HSE06 hybrid DFT gives a neutral O vacancy (site 1 of 3) in Sr2CaNbO6 in P21/c (40-atom cell, from the pure elements) (remark: doubtful: it includes the strain energy of another functional's geometry) a formation enthalpy of -2.23 eV.
mBEEF gives a neutral Ta vacancy in Ta2W2MoRu5 in P2/m (30-atom cell, from the pure elements) (remark: doubtful: it includes the strain energy of another functional's geometry) a formation enthalpy of 2.08 eV.
HSE06 hybrid DFT gives a neutral vacancy on the Ta sublattice in Ta2Mn in I4/mmm, No. 139 (Ta-rich case, periodic cell with 27 atoms) (remark: doubtful: it includes the strain energy of another functional's geometry) a formation enthalpy of 5.19 eV.
MACE-MPA-0 (machine-learned potential) gives a neutral Rh-on-Sc antisite in Sc2Rh6B in Fm-3m (36-atom cell, from the pure elements) a formation enthalpy of 3.63 eV.
GGA-PBEsol gives a neutral C-on-Ga antisite in YFe2Ga2C in P4/mmm (24-atom cell, from the pure elements) (remark: doubtful: the cell isn't fully relaxed) a formation enthalpy of 2.48 eV.
optB88-vdW predicts that a neutral Sc interstitial in ScPtGe in Pnma (24-atom cell, from the pure elements) (remark: doubtful: it includes the strain energy of another functional's geometry) has a formation enthalpy of 2.10 eV.
r2SCAN+SOC predicts that a neutral vacancy on the Mg sublattice in MgScPd4Sn2 in R-3m, No. 166 (32-atom cell, μ_i = μ_i(pure element)) (remark: doubtful: it includes the strain energy of another functional's geometry) has a formation enthalpy of 1.84 eV.
r2SCAN+SOC predicts that a neutral Sn-on-Nb antisite (14-fold site) in Nb6FeSn2 in P31m (27-atom cell, from the pure elements) (remark: doubtful: it includes the strain energy of another functional's geometry) has a formation enthalpy of 0.57 eV.